Calculated properties

With LAK ΔSCF on r²SCAN geometries, we obtain for an In atom (neighbours O at 2.04, 2.05, 2.06, 2.15 and 2.62 Å; nearest metal In at 3.15 Å; 2.63 Å from the defect) at interstitial H (charge +1; as a hydroxyl; nearest metals Zn at 2.3 Å, Ga at 2.5 Å, In at 2.6 Å, Zn at 2.8 Å and In at 2.9 Å) in low-density amorphous structure of InGaZnO₄ at 5.53 grams per cubic centimetre (remark: not checked against measurements; a learned potential made the glass; without the cell's charged background, about 0.2 eV higher per unit of positive charge) a ΔBE(In 3d) relative to the In mean in the defect-free film of 0.61 eV.